- near-interface C dangling bond (three C–Si back bonds) in model 3 of polar-face 4H-SiC/SiO2 after F addition, in the 4H-SiC, 0.9 Å away from interface 2 with SiO2, C face (000-1): TASK (remark: one site in one model; a metastable level in HSE06; a lower structure may be missing; a nearby site is lower; a lower state of another sort isn't counted; the same calculation in HSE06 missed its lab check) Fermi level above the 4H-SiC VBM at which charge states 0 and -1 have equal formation energy 2.59 eV